{"compound": "tetragonal TaCu2Al intermetallic", "space_group": "P4mm, tetragonal", "system": "(110) facet, 9.9 Å thin film", "method": "GGA-PBEsol", "D(E) averaged from about 0.2 eV below to about 0.2 eV above EF [states/eV per atom]": 0.525}
{"compound": "orthorhombic In2AlBAs4", "space_group": "Amm2, orthorhombic", "method": "HSE", "calculated largest energy gap near the Fermi level [eV]": 0.250, "calculated occupied-unoccupied gap [eV]": 0.250}